Simulation summary

formula  space group  functional  B0 [GPa]  observed
Al₃CuGe₂Ti₃  P6̄2m, no. 189  r2SCAN meta-GGA  131  -
rock-salt barium sulfide  Fm3̄m, no. 225  r²SCAN+rVV10  47  bulk modulus 55.1 GPa (powder, isothermal, pressure derivative assumed 5.5, static compression)
Ag₂In₂S₅Zn  Cm, no. 8  r2SCAN meta-GGA  62  -
IrRuSi₂Sr₂  P4̄m2, no. 115  r2SCAN meta-GGA  39  -
Cu2MgSn3S8  R-3m  r2SCAN meta-GGA  72  -
Mg2SiO4  P-3m1  r2SCAN meta-GGA  125  Mg2SiO4 (forsterite, Pnma): bulk modulus 129.5 GPa
CGeTaV  P6̄m2, no. 187  r2SCAN meta-GGA  206  -
ordered W₀.₅Mo₀.₅Se₂  P6̄m2, no. 187  r²SCAN+rVV10  51  -
Ir₁₂Mn₃Ni  P4/mmm, no. 123  r2SCAN meta-GGA  292  -
AgBiCu₂F₈  I422, no. 97  r2SCAN meta-GGA  78  -
As₄Ba₃Bi  Immm, no. 71  r²SCAN+rVV10  43  -
BiIn₂Mg₉  P4/mmm, no. 123  r2SCAN meta-GGA  44  -
Nb₂Te  P4/nmm, no. 129  r²SCAN+rVV10  73  -
NdCoSi2  Cmcm  r2SCAN meta-GGA  125  -
ordered Cd₀.₂Zn₀.₈S  P3m1, no. 156  r2SCAN meta-GGA  73  -
lead bromochloride  Pnma, no. 62  r²SCAN+rVV10  36  -